Task: estimate the HSE06-D3(BJ)//r2SCAN+rVV10 result for the reaction GeH4(g) → GeH3* + H* (dissociative adsorption) at two top atoms that surface each other across a trough (bare Si and bare Si) on otherwise H-covered Si(110) (1.25 nm² cell) (remark: not checked against measurements).
Answer: adsorption energy before reaction (negative if bound) -0.25 eV and reaction energy with the separated reactants as the zero of energy, to the product -2.65 eV

Task: estimate the HSE06-D3(BJ)//r2SCAN+rVV10 result for the etch step (*Ge)SiI3 + I2(g) → *GeI + SiI4(g) (I2 breaking the last Si-Ge back bond) on Ge(111) with a single hydrogen atom chemisorbed on each first-layer germanium atom (1.25 nm² cell) (remark: not checked against measurements).
Answer: reactant adsorption energy (negative if bound) -0.70 eV, reaction energy from separated reactants to separated products -0.98 eV, final-state energy relative to the separated reactants (products still adsorbed) -1.71 eV and energy required to desorb the volatile reaction product 0.73 eV

Q: What does ωB97M-V//r2SCAN+rVV10 give for the reaction O-H* + Hf(MeCp)2Me(OMe) → O-Hf(MeCp)Me(OMe)* + MeCpH (first ligand exchange) on α-cristobalite SiO2(101) surface with a single-silanol density of 4.9 nm⁻² (1.63 nm² cell) (remark: not checked against measurements)?
A: The adsorption energy before reaction (negative if bound) is -1.25 eV, the reaction energy from separated reactants to separated products is -0.58 eV, the E(separated products, best site found) − E(separated reactants) is -0.92 eV, the reaction energy excluding product desorption (separated reactants to adsorbed products) is -0.88 eV and the energy cost of desorbing the gaseous product from the surface is 0.29 eV.

Task: estimate the RPBE//r2SCAN+rVV10 result for the reaction SiCl2(g) + Cl* → SiCl3* (insertion in a surface bond) at a surface Si atom on Cl-covered Si0.5Ge0.5(001)-2×1, strained to the lattice of Si (−2.0%) (2.36 nm² cell) (remark: not checked against measurements; one random arrangement of the alloy).
Answer: adsorption energy before reaction (negative if bound) 0.15 eV and reaction energy with the separated reactants as the zero of energy, to the product -0.26 eV

Q: What does RPBE//r2SCAN+rVV10 give for the reaction SiH4(g) → SiH3* + H* (dissociative adsorption; SiH3 goes to the C atom and H to the Si atom) at an atom of a step's edge and a top atom bonded to it (bare Si and bare C) on otherwise H-covered 4H-SiC(000-1) with bilayer steps (2.62 nm² cell) (remark: not checked against measurements)?
A: The adsorption energy before reaction (negative if bound) is 0.18 eV and the reaction energy with the separated reactants as the zero of energy, to the product is -2.31 eV.

Task: estimate the HSE06-D3(BJ)//r2SCAN+rVV10 result for the reaction PH3(g) → PH2* + H* (dissociative adsorption; PH2 goes to the Ge atom and H to the Sn atom) at the two atoms of one dimer (bare Ge and bare Sn) on clean Ge(001)-(2×1) (2.56 nm² cell) (remark: not checked against measurements).
Answer: adsorption energy before reaction (negative if bound) -1.19 eV and reaction energy with the separated reactants as the zero of energy, to the product -1.26 eV